Computed values

Crystal	Symmetry	System	Method	Remark	Result
MoPd$_6$Al	P4/mmm	Ta$_{Mo}$, 1 out of 4	HSE06	-	electronic DOS in a window of about ±0.4 eV centered on the Fermi energy 0.251 states/eV per atom; spin polarization near the Fermi level 41.21 %; net magnetic moment of the simulation cell (spin only) 5.071 Bohr magnetons; maximum local spin moment 1.604 Bohr magnetons
ordered Sr$_4$Te$_{2.5}$Se$_{0.5}$	C2/m	-	HSE06	doubtful: it includes the strain energy of another functional's geometry	ΔE$_{mix}$ vs. R-3m Sr$_4$Te$_3$ and R-3m Sr$_4$Se$_3$ 7.786 meV per atom